First-principles data

DFT-HSE06 run on delafossite CuAlO2 (R-3m, #166) finished: net magnetization = 0.0 Bohr magnetons per atom
rev-vdW-DF2 run on BaBiI (P4/nmm) finished: net magnetization = 0.0 Bohr magnetons per atom